1. CuTa (space group R-3m, no. 166), under biaxial strain of +1.5% in the (0001) plane: PBEsol DOS within ~0.2 eV of EF 0.761 states/eV per atom, average Fermi velocity 5.189 10⁵ m/s, average of the two in-plane principal stresses (tension taken as positive) 5.103 GPa